Calculated properties

When the reaction TaF5(g) + 5 AlCl3(g) + 5/2 H2(g) → Ta(s) + 5 AlCl2F(g) + 5 HCl(g) is calculated with RPBE//rev-vdW-DF2 (remark: this method missed its lab check, putting depositions too far uphill), the electronic energy of reaction is 4.17 eV, the reaction free energy at 200 °C with each gas at 1 bar is 2.89 eV, the reaction free energy at 300 °C with each gas at 1 bar is 2.62 eV and the reaction free energy at 400 °C with each gas at 1 bar is 2.35 eV.